Calculations on a (010) slab of HgPbBaO2Br2 (Cm, No. 8) (6.2 Å film) with GGA-PBEsol yield a valence band maximum below the vacuum level of 5.37 eV. Calculations on a free-standing 2D crystal of Ga2In2S3Se with DFT-LDA (remark: doubtful) yield a valence band maximum below the vacuum level of 6.40 eV. With r2SCAN meta-GGA, we obtain for a (010) slab of SnZnKCs (Ama2, No. 40) (12.3 Å film) a valence band maximum below the vacuum level of 2.22 eV. With HSE06 hybrid DFT, we obtain for a (11-20) slab of Zn2HgMg2Se5 (R3m, No. 160) (6.2 Å film) a valence band maximum below the vacuum level of 6.22 eV. With r2SCAN meta-GGA, we obtain for a (010) slab of Al5NP3As (Imm2, No. 44) (7.5 Å film) a valence band maximum below the vacuum level of 5.39 eV. With HSE06 hybrid DFT, we obtain for the (010) surface of MgTe (Pmmn) (7.0 Å film) a valence band maximum below the vacuum level of 6.11 eV. With HISS, we obtain for a (001) slab of gadolinium chromite (GdCrO3) (Pnma, No. 62) (10.5 Å film) (remark: not the ground state) a valence band maximum below the vacuum level of 6.58 eV. With GGA-PBEsol, we obtain for a (110) slab of CdSbO2Cl (P21/m, No. 11) (13.2 Å film) a valence band maximum below the vacuum level of 6.33 eV. Calculations on a sheet of SnHgSe2 (R3m) (1 layer) with HLE17 (remark: doubtful) yield a valence band maximum below the vacuum level of 6.38 eV. Calculations on a (11-20) slab of ZnLaPS (R-3m, No. 166) (10.8 Å film) with HSE06 hybrid DFT yield a valence band maximum below the vacuum level of 4.62 eV. With GGA-PBEsol, we obtain for a (10-10) slab of Pb3Se2Te (P-3m1, No. 164) (11.4 Å film) a valence band maximum below the vacuum level of 4.84 eV. Calculations on a free-standing 2D crystal of ZnPS3 with r2SCAN meta-GGA yield a valence band maximum below the vacuum level of 6.72 eV. Calculations on a free-standing 2D crystal of Zr2Hf2S7Se (Cm, No. 8) (2 layers) with HSE12 (remark: doubtful: the k-mesh, or the interpolation on it, may be too coarse) yield a valence band maximum below the vacuum level of 6.97 eV. Calculations on a free-standing 2D crystal of Nb3SBr7 (P3m1, No. 156) (1 layer) with HSE12s (remark: doubtful) yield a valence band maximum below the vacuum level of 6.60 eV. With GGA-PBEsol, we obtain for a film with its surfaces parallel to the (001) planes of calcium hexafluorotitanate (CaTiF6) (about 8 Å thick) a valence band maximum below the vacuum level of 9.53 eV. Calculations on a sheet of LuScS2Br2 (Pmm2) (2 layers) with r²SCAN+D3(BJ) (remark: doubtful) yield a valence band maximum below the vacuum level of 7.06 eV. Calculations on the (100) surface of CsAg3Se2 (C2/m) (22.8 Å film) with r²SCAN+rVV10 yield a valence band maximum below the vacuum level of 3.94 eV. Calculations on a free-standing 2D crystal of Mo2TiS5Se (Cm, No. 8) (1 layer) with r2SCAN meta-GGA (remark: doubtful) yield a valence band maximum below the vacuum level of 6.14 eV. Calculations on a (11-20) slab of InBP2 (P3m1, No. 156) (7.2 Å film) with HSE06 hybrid DFT yield a valence band maximum below the vacuum level of 5.41 eV. With r2SCAN meta-GGA, we obtain for a (010) slab of HgCdS2 (Pmc21, No. 26) (14.3 Å film) a valence band maximum below the vacuum level of 6.07 eV. With HSE06 hybrid DFT, we obtain for the (10-10) surface of wurtzite InN (P63mc) (9.2 Å film) a valence band maximum below the vacuum level of 5.67 eV. Calculations on a (100) slab of In5P3As2 (C2, No. 5) (18.8 Å film) with HSE06 hybrid DFT yield a valence band maximum below the vacuum level of 4.71 eV. Calculations on a (11-20) slab of Zn3HgS3Te (P3m1, No. 156) (4.0 Å film) with r2SCAN meta-GGA yield a valence band maximum below the vacuum level of 6.17 eV. With HSE06 hybrid DFT, we obtain for a (100) slab of GaInNa2Se4 (I-4, No. 82) (10.1 Å film) a valence band maximum below the vacuum level of 5.94 eV.